Computed values

crystal  symmetry  theory  result
orthorhombic VTi3La2O10  C222  HSE06  sizes of the largest moments within atomic spheres (V) 1.96 μB; sizes of the largest moments within atomic spheres (Ti) 0.16 μB
cubic AlCuIrMg  F-43m  r2SCAN  energy of formation -0.5 eV/atom